Crystal  Space group  System  Method  Remark  Result
Al₄Ca  I4/mmm  Nᵢ  GGA-PBEsol  not checked against measurements  formation energy relative to that of N's most stable site (extreme Al-rich limit, where a native defect costs no energy) 0.00 eV; formation energy relative to that of N's most stable site (extreme Ca-rich limit, where a native defect costs no energy) 0.04 eV; formation energy relative to that of N's most stable site (chemical potentials midway between their two extremes) 0.00 eV
substitutional Cl at the O site in amorphous InGaZnO₄  -  -  HISS  a learned potential made the glass; not checked against measurements; some of its traps are shallow in r2SCAN, and may ionise in a larger cell  standard deviation over sites of the transition level (+1/-1) 0.43 eV
one N atom replacing one O atom in amorphous In-Zn oxide (In:Zn atomic ratio 2:1)  -  charge +1, as N bonded to an O, with O bonded to Zn at 1.92 Å, In at 2.23 Å, and N bonded to In at 2.21 Å, In at 2.21 Å, In at 2.25 Å  r2SCAN meta-GGA  a learned potential made the glass; in a larger cell the conduction band may take its electrons  O-N bond length 1.501 Å; highest harmonic wavenumber of the defect's atoms, with the host held 791 cm-1; Bader charge of that O -0.89 e; Bader charge of that N -0.88 e
perovskite BaTiO3 with 4 Hf for Ti in 8 formula units  -  one quasi-random cell, stress-free, space group Cc, pseudocubic axes a ≤ b ≤ c  GGA-PBEsol  not checked against measurements; the cell is polar, so this may be a frozen ferroelectric's response; includes local shifts around the defects  ionic polarization from formal charges 11.3 μC/cm²
amorphous gallium zinc oxide with an atomic Ga:Zn ratio of 2:1  -  O atom (bonded to 3 Ga at 1.86 to 1.91 Å) (the lower in coupling of 2 such), quenched sample no. 2, free of defects  HSE06 on r2SCAN geometries  such values missed their lab check; a learned potential made the glass  quadrupole coupling C_Q of ¹⁷O 5.54 MHz
pristine Ru(0001)  -  surface Ru atom (bonded to 9 Ru, and to Hf of the adsorbate; 0.1 Å below the adsorbate-free surface's top heavy atom) beside intact adsorbed Hf(OMe)4, adsorbed at an areal density of 0.99/nm²  r2SCAN ΔSCF on r2SCAN+rVV10 geometries  its lab check passed, but had no case like this  core-level Ru 3d5/2 binding energy (from the Fermi level, calibrated to one measured line) 279.48 eV; core-level Ru 3d5/2 binding-energy shift (relative to the substrate's own line) -0.51 eV; initial-state part of the Ru 3d5/2 shift (relative to the substrate's own line) -0.57 eV; final-state (screening) part of the Ru 3d5/2 shift (relative to the substrate's own line) 0.06 eV
oxygen vacancy near the a-HfO₂/a-Al₂O₃ interface  -  layer: amorphous Al₂O₃, distance from interface 2: 0.5 Å, bonded atoms: 2 Al + 1 Hf  HSE06 hybrid DFT  one site in one model; this method missed its lab check  effective correlation energy U (charge 0) 2.21 eV; effective correlation energy U (charge -1) -0.15 eV
dangling bond of Ge3≡Ge• type near the Ge(001)/Al₂O₃ interface  -  0.6 Å into the Ge from interface 2, the lower (001) face of Ge against Al2O3, total charge +1, reaction: Ge-H + H in a bond of the channel → bare Ge + H2  HISS  one path at one site in one model; an end point may not be fully relaxed; more than one step, with one saddle converged; the path dips below its start; the reactants have a lower arrangement; not checked against measurements  forward barrier 0.90 eV